First-principles data

## melt-quenched amorphous InGaZnO4 (quench rate 3 K/ps), O atom (bonded to 1 In, 1 Ga and 1 Zn; 2.56 Å from the defect) at an O vacancy holding one H (charge -1; as H on metal; the missing O was bonded to 2 In, 1 Ga and 1 Zn; nearest metals Zn at 1.7 Å, Ga at 1.7 Å, In at 2.0 Å, In at 2.3 Å and Zn at 3.2 Å)
DFT-r2SCAN results
remark: not checked against measurements; a learned potential made the glass; it may ionize in a larger cell; metals trap two of the electrons, and in HSE06 such forms are almost never as stable as charge +1; without the cell's charged background, about 0.2 eV higher per unit of positive charge; with the core hole its sign may differ
initial-state O 1s binding-energy shift (relative to its element's mean in the defect-free film): -0.49 eV
initial-state O 1s binding-energy shift (relative to the same atom without the defect): -0.27 eV

## polar orthorhombic (Pca21) Hf0.5Zr0.5O2 with Ge on 6.25% of the cation sites, (001) film at +1% biaxial strain, one quasi-random Hf15Zr15Ge2O64 cell, uniform polarization reversal with oxygen crossing the cation planes, through Pbcm
HSE06 on r2SCAN+rVV10 geometries results
computed band gap (at the transition state): 4.95 eV

## CoAl (Pm-3m), randomly placed Co atoms on Al sites, 6.1 per 100 lattice sites, or 12% of the Al sites, begun with parallel moments
DFT-PBEsol results
density of states at the Fermi level: 0.73 states/(eV atom)

## aqueous-phase reaction of H3PO4, aided by H3O⁺, with the silicon nitride model compound Si(NH2)3-N(SiH3)2 to break the Si–N bond, explicit solvation by 3 extra waters, 1 molar etchant in preassociated form, associative channel
PBE0-D3(BJ)/SMD//B3LYP-D4 results
remark: this method missed its lab check; probably overstates the barrier, as another protonated group would leave first; ωB97M-V's Si-N barriers are far below those from measured etch rates
Gibbs energy barrier at 25 °C (largest rise from the reactants or any minimum reached first): 48.4 kJ/mol
log10 of the Eyring rate per bond in s⁻¹ (25 °C, 1 mol/L of preassociated etchant): 4.3

## wurtzite AlN with 16.7% Mg and 8.33% Ta on the cation sublattice, (0001) film, +1% biaxial strain, one Al36Mg8Ta4N48 SQS, lowest-barrier unconstrained switching path found, 48 f.u.
r2SCAN+rVV10 results
volume per cation site (at the transition state): 22.45 Å³
c/a ratio (at the transition state): 1.565
computed band gap (at the transition state): 2.30 eV

## SiH2 on OH/H-terminated Si(100)-(2×1), one of each per dimer, with the OH groups all on one side of the dimer row, 0.85 intact molecules per nm²
RPBE-D3//r2SCAN+rVV10 results
remark: not checked against measurements; at best metastable, as a reacted form is lower in r2SCAN+rVV10
adsorption energy (negative if bound): -1.29 eV

## reaction MoO(acac)2(OH)* → MoO(acac)2* + OH* on Mo(110), acac: acetylacetonate
optB88-vdW//rev-vdW-DF2 results
remark: this method puts whole depositions too far uphill
reaction energy (each species adsorbed separately): -0.80 eV

## α-GaN, Cr-on-Ga substitution, spin magnetic moments of 2 and 3 μB in charge states +1 and 0, respectively
DFT-HSE06 results
mass-weighted displacement ΔQ between the charge states (+1/0): 1.31 amu^½ Å
largest displacement of an atom between the charge states (+1/0): 0.15 Å

## a shorted capacitor of tetragonal (P4mm) KNbO3 (001) between Al(001) electrodes, 17 cation planes thick, ending in KO, fcc Al strained to fit the film, abrupt single-domain model, planes counted from the interface that the polarization points away from
r2SCAN+rVV10 results
remark: not checked against measurements; an electrode reconstructed
mean cation Bader charge in cation plane 13: 0.83 e
mean cation Bader charge in cation plane 14: 2.84 e
mean cation Bader charge in cation plane 15: 0.83 e
mean cation Bader charge in cation plane 16: 2.83 e
mean cation Bader charge in cation plane 17: 0.78 e

## nitrogen-on-oxygen substitutional defect in amorphous indium-gallium-zinc oxide (In:Ga:Zn molar ratio of 3:1:1), site-averaged value
HISS results
remark: a learned potential made the glass; not checked against measurements, and a related check on crystals missed
reaction energy of filling the O vacancy (negative if favourable) (from ½N2, charge 0 when empty and -1 when filled, Fermi level at the conduction band minimum): 0.16 eV

## beta-Si3N4, O-on-N substitution complexed with an O-on-N substitution, ground-state structure at each charge state q
DFT-HSE06 results
remark: not checked against measurements
change in formation energy at a hydrostatic volume change of -1.5% (charge 0): 171 meV
change in formation energy at a hydrostatic volume change of +1.5% (charge 0): -175 meV
change in formation energy at -2% biaxial strain in the (001) plane (charge 0): 430 meV
change in formation energy at +2% biaxial strain in the (001) plane (charge 0): -461 meV
change in formation energy at -1% strain under uniaxial stress along [100] in the most favourable orientation (charge 0): 46 meV
change in formation energy at +1% strain under uniaxial stress along [100] in the most favourable orientation (charge 0): -88 meV

## pair of neutral S and Zn atoms in vacuum, lowest state identified, atoms colliding head-on, vs. initial relative kinetic energy
scalar-relativistic r2SCAN results
remark: not checked against measurements
distance of closest approach (at 1 eV): 1.636 Å
distance of closest approach (at 3 eV): 1.548 Å
distance of closest approach (at 10 eV): 1.379 Å
distance of closest approach (at 30 eV): 1.164 Å
distance of closest approach (at 100 eV): 0.901 Å
distance of closest approach (at 300 eV): 0.693 Å

## amorphous Ga-Zn oxide (Ga:Zn = 1:5), O atom (bonded to 4 Zn; 2.88 Å from the defect) at interstitial H (charge +1; as a hydroxyl; nearest metals Zn at 2.3 Å, Zn at 2.4 Å, Zn at 2.5 Å, Zn at 2.7 Å and Zn at 2.7 Å)
DFT-r2SCAN results
remark: such values missed their lab check; a learned potential made the glass; includes a lasting rearrangement of the glass
quadrupole coupling C_Q of ¹⁷O: 1.77 MHz
field-gradient asymmetry η: 0.58

## formation of MoCl3* and Cl* from MoCl4* on the Mo/N-terminated β-Mo2N(001) slab
r2SCAN+rVV10//rev-vdW-DF2 results
remark: the same calculation in rev-vdW-DF2 missed its lab check; may include the slab's own magnetism; it probably has a faster way to split
activation barrier from the adsorbed reactant: 0.90 eV

## wurtzite AlN, Mg-on-Al substitution complexed with an O-on-N substitution, ground-state structure at each charge state q
DD-r2SCAN results
remark: not checked against measurements
relaxation volume (charge 0): 2.9 Å³
slope of the formation energy with tensile biaxial strain in the (001) plane (charge 0): -83 meV/%
slope of the formation energy with tensile strain under uniaxial stress along [100] (charge 0, minimum over orientations): -32 meV/%
slope of the formation energy with tensile strain under uniaxial stress along [100] (charge 0, maximum over orientations): -24 meV/%

## gaseous WFCl2, name: dichlorofluorotungsten
r2SCAN-D4//ωB97X-D3(BJ) results
remark: not checked against measurements; a ground state's spin is unsure
adiabatic ionization energy: 8.13 eV
adiabatic electron affinity: 1.42 eV
anion vertical detachment energy: 2.37 eV

## m-HfO2, interstitial C, charge +4, C1 symmetry, local vibrational mode: the 3rd highest of 4
DFT-r2SCAN results
remark: the structure may be metastable in r2SCAN
share of the mode's kinetic energy (on the defect's C): 0.74
share of the mode's kinetic energy (on an O 1.40 Å from the defect's C): 0.11
share of the mode's kinetic energy (on an O 1.39 Å from the defect's C, the higher in share of 2 such): 0.06
share of the mode's kinetic energy (on an O 1.39 Å from the defect's C, the lower in share of 2 such): 0.03

## gas-phase dissociation InH2Et⁺ → InH2⁺ + C2H5
ωB97M-V//ωB97X-D3(BJ) results
remark: not checked against measurements
dissociation energy at 0 K: 0.97 eV

## MnP-type RhSi(001), Si termination, smooth bare surface, slab cut with (Rh) as the second layer, 0.93 Å beneath the top one, primitive surface mesh
PBEsol + Boltzmann transport results
remark: the same calculation in r2SCAN missed its lab check on pure metals
diffuseness 1 - p of electron scattering (share of drift momentum lost, 0 if specular): 0.266
added resistivity times thickness per surface of a thick film (averaged over current directions): 35.98 μΩ cm nm
added resistivity times thickness per surface of a thick film (current along [010]): 4.48 μΩ cm nm
added resistivity times thickness per surface of a thick film (current along [100]): 67.50 μΩ cm nm
diffuseness 1 - p of electron scattering (share of drift momentum lost, 0 if specular) (before relaxation): 0.366
added resistivity times thickness per surface of a thick film (if it were fully diffuse): 135.01 μΩ cm nm

## O_ad on free-standing ML MoSi2N4
DFT-HSE06 results
most stable charge with Fermi level in mid gap: -1 e
highest stable charge: 0.00 e
lowest stable charge: -2 e

## Ca-substituted polar orthorhombic HfO2 with Ca on 3.12% of cation sites and 1.56% of the O sites vacant to compensate it, film orientation (001), biaxial strain +3%, alloy model: one Hf31CaO63 SQS, domain state: single, tensor axes: 1 = long axis, 3 = P direction from the fluorite reference
r2SCAN+rVV10 results
clamped-ion piezoelectric constant e33: 0.50 C/m²
internal-strain part of the piezoelectric constant e33: -3.04 C/m²
clamped-ion elastic constant C33: 414 GPa

## gaseous Ti(OMe)4(OH2), name: aquatetramethoxotitanium
ωB97X-D3(BJ) results
zero-point energy: 5.261 eV

## clean tungsten (110) surface, reaction HfCp(NMe2)3 → C11H22HfN3* + H* (by C-H scission; HfCp(NMe2)3 = (cyclopentadienyl)tris(dimethylamido)hafnium) at a full inhibitor layer of 3-hexyne (bound by hexyne → C6H9* + ½ H2; 3.4 per nm²), 1.48 nm² periodic slab model
optB88-vdW//r2SCAN+rVV10 results
remark: not checked against measurements; a product has no bond to the surface, and might desorb
reaction energy (from the separated reactants to the adsorbed products): 0.22 eV

## orthorhombic TiSi2 (Fddd, orthorhombic), migration of the P interstitial, in its equilibrium configuration P kicks out a host Si and occupies its site, along the fastest diffusion direction [100] (a shortest, c longest), P2 pressure of 1 bar, assuming a dilute solution and no compound formation
r2SCAN + harmonic transition-state theory results
remark: not checked against measurements; a lower, broken-up form of the interstitial isn't counted; one saddle of the network is mostly a move of host atoms, with an assumed prefactor; an unconverged hop may be higher
log10 of the permeability in atoms/(m s) (100 °C): -3.1
log10 of the permeability in atoms/(m s) (400 °C): 5.7
log10 of the permeability in atoms/(m s) (800 °C): 9.8

## indium gallium oxide (amorphous, 3 In per 1 Ga), O atom (of a hydroxyl; neighbours In at 2.14 Å (which has 6 O), In at 2.25 Å (6 O), In at 2.27 Å (6 O); H at 0.995 Å; 0.99 Å from the defect) at an O vacancy holding two H (charge +2; as one H on metal and a hydroxyl; the missing O was bonded to 1 In and 2 Ga; nearest metals In at 1.8 Å, Ga at 1.8 Å, Ga at 2.7 Å, Ga at 2.9 Å and Ga at 3.5 Å)
r2SCAN ΔSCF results
remark: a learned potential made the glass; without the cell's charged background, about 0.2 eV higher per unit of positive charge
core-level O 1s binding-energy shift (relative to its element's mean in the defect-free film): 1.34 eV

## monoclinic P21/c ZrO2 with Ce replacing 6.25% of the cations, the Ce filling neighbouring cation planes one after another, normal to the polar phase's c axis, relaxed lattice, Zr30Ce2O64 simulation cell
HSE06 on r2SCAN+rVV10 geometries results
remark: not checked against measurements
highest filled level relative to the polar Pca21 phase's (aligned at the anions): -0.03 eV
lowest empty level relative to the polar Pca21 phase's (aligned at the anions): -0.03 eV

## gas-phase reaction MoH4 → MoH3 + H
CCSD(T)//PBE0-D3(BJ) results
remark: not checked against measurements
bond dissociation enthalpy at 298 K: 243.9 kJ/mol

## amorphous indium gallium zinc oxide with an atomic ratio of In:Ga:Zn = 3:1:2, O atom (bonded to 4 In; 3.27 Å from the defect) at an O vacancy (charge 0; the missing O was bonded to 3 In and 1 Zn; nearest metals Zn at 1.5 Å, In at 2.0 Å, In at 2.4 Å, In at 2.7 Å and In at 3.4 Å)
HSE06 on r2SCAN geometries results
remark: such values missed their lab check; a learned potential made the glass; includes a lasting rearrangement of the glass
quadrupole coupling C_Q of ¹⁷O: -1.68 MHz

## OH-terminated a-SiO2, 4.1 OH/nm², etch step (*O)2SiF2 + HF(g) + HF(g) → (*O)SiF3 + *OH + HF(g) (HF breaking the Si-O back bond, with a second HF as the proton's relay; once the site has reacted with 1 HF), site with one Si atom initially bonded to two F (1.57, 1.57 Å) and two O (1.61, 1.61 Å), 1.45 nm² surface cell
RPBE//r2SCAN+rVV10 results
remark: not checked against measurements; one patch of a glass that a learned potential made; one site of one small amorphous model; the surface is metastable, as it has a lower form
co-adsorption energy of both molecules before reaction (negative if bound): -0.66 eV
reaction energy (from the separated reactants to the separated products): -0.38 eV
reaction energy (from the separated reactants to the separated products, at the best site found): -0.44 eV
reaction energy (from the separated reactants to the adsorbed products, before desorption): -0.56 eV
desorption energy of the gaseous product: 0.18 eV

## alpha-Al2O3 (R-3c, rhombohedral), Pd-on-Al substitution, spin magnetic moments of 1 and 0 μB in charge states -2 and -3, respectively
DFT-HSE06 results
remark: such energies were too low in their lab check
vertical photoionization energy (electron release from charge -3): 3.06 eV
vertical emission energy if radiative (hole capture at charge -3): 5.06 eV

## the aqueous cleavage of the Ge-Si bond of Ge(SiH3)2(OH)-SiH3 (a cluster model of SiGe) by F⁻, 3 further explicit waters, etchant at 1 mol/L, associative path
ωB97M-V/C-PCM//B3LYP-D4 results
remark: this method missed its lab check; ωB97M-V's barriers for Ge and SiGe are far above those from measured etch rates
Gibbs energy barrier at 25 °C (largest rise from the reactants or any minimum reached first): 136.0 kJ/mol
log10 of the Eyring rate per bond in s⁻¹ (25 °C, 1 mol/L of etchant): -11.0

## one NH3 molecule on free-standing monolayer h-BN with a ten-atom hole (two fused rings) whose 8 rim atoms each carry one H, the relaxed defect's two sides differ, and one is called the upper
r2SCAN+rVV10 results
remark: r2SCAN+rVV10 missed its lab check on the few such cases measured; a lower path may be missing; only a gas that has settled in a well meets a barrier
energy relative to the free gas (at the transition state for passing through): -0.060 eV